Simulation summary

Formula  Space group  Case  Method  Remark  Result  observed
Hf2NbN3  Immm  (001) surface, 19.0 Å film  PBEsol  -  surface energy 2.99 J/m²  -
B20 RhSi  P213  As substituting for Si, 1 in 16  PBE  doubtful  substitution energy 1.42 eV  -
rhombohedral AlTa  R-3m  (10-10) surface, film thickness 5.9 Å  PBE  -  mean distance to the nearest neighbour 2.743 Å; distance between the film's outermost nuclei 4.550 Å; shortest distance between two atoms 2.725 Å  -
CdI2  R3m  -  LDA  doubtful: it includes the strain energy of another functional's geometry  formation energy -0.87 eV per atom  CdI2 (phase not stated): formation enthalpy = -48 kcal/mol, or -0.694 eV/atom (298 K)
orthorhombic Ni3Ru  Pmmn  (1 0 0) surface, film thickness 6.2 Å  PBEsol  -  surface energy 2.38 J/m²  -
rhombohedral Ge2SSe  R3m  neutral H_i, 28-atom supercell, referenced to the pure elements  LAK  doubtful: it includes the strain energy of another functional's geometry  formation energy 1.65 eV  -
Cd2ZrTiO6  R3  -  PBEsol  -  mean electron effective mass 0.46 electron masses  -
trigonal Zn2CdMg3O6  P3m1  Fe_Zn (site 1 of 2), 1 in every 6 substituted  PBE  -  lattice constant a 3.342 Å; lattice constant c 16.11 Å; mean distance from the doped site to its 4 nearest neighbours 1.977 Å; change in volume per atom 0.093 %  -